Relaxed structures from a DFT study of the gas-phase protolysis SiClF(CH3)2 + HF → SiClF2CH3 + CH4

They can include metastable forms and fragments. Learned potentials proposed many of the starting structures.

A free molecule (2 C, 1 Cl, 1 F, 6 H and 1 Si atoms, singlet), relaxed in ωB97X-D3(BJ):
11
pbc="F F F"
C -0.174 1.519 -0.464
H 0.567 1.572 -1.277
H 0.243 2.022 0.422
H -1.076 2.066 -0.778
Si -0.585 -0.239 -0.077
C 0.848 -1.275 0.457
H 1.3 -0.865 1.373
H 1.618 -1.303 -0.33
H 0.524 -2.306 0.664
F -1.24 -0.908 -1.379
Cl -2.024 -0.283 1.39
